Calculated properties

- an extra B atom in amorphous W2N, in one cell, at the most stable site, with nearby atoms W 2.14, W 2.21, W 2.32, W 2.34, W 2.37, W 2.59, W 2.60 Å away, without zero-point energy: r2SCAN (remark: not checked against measurements; a cell of the glass isn't fully settled; a learned potential made the glass) solution energy at the most stable site per atom, relative to α-rhombohedral B -1.08 eV